When a small electron polaron in tetragonal SZO in I4/mcm is calculated with DFT (r2SCAN) (remark: The perfect crystal gains by a distortion that a defect or a carrier set off in another calculation, so it is probably unstable at 0 K, and these numbers are for the undistorted form; no self-trapped carrier was found), the E_trap is 0.00 eV. When a small electron polaron in BTO in C222_1 is calculated with DFT (r2SCAN), the E_trap is 0.15 eV, the level depth from the CBM (E_CBM − E) is 0.74 eV and the lattice deformation energy is 0.59 eV. We ran DFT (r2SCAN) on a self-trapped hole polaron in Ga2SrAs2 in P2/m (remark: no self-trapped carrier was found) and found that its E_trap is 0.00 eV. We ran DFT (r2SCAN) on a small electron polaron in Hf2ON2 in P1 (remark: no self-trapped carrier was found) and found that its E_trap is 0.00 eV. When a small electron polaron in MgCsH3 in R-3m is calculated with DFT (r2SCAN) (remark: no self-trapped carrier was found), the E_trap is 0.00 eV. We ran r²SCAN+rVV10 on a self-trapped electron in Sr2SnS4 in Ama2 and found that its E_trap is 0.57 eV, its level depth from the CBM (E_CBM − E) is 1.52 eV, its lattice deformation energy is 0.95 eV and its hopping activation energy Ea is 0.25 eV. When a small electron polaron in Cu3AgO2 in R-3m is calculated with DFT (r2SCAN) (remark: no self-trapped carrier was found), the E_trap is 0.00 eV. When a small electron polaron in LiB13C2 in Imma is calculated with DFT (r2SCAN) (remark: no self-trapped carrier was found), the E_trap is 0.00 eV.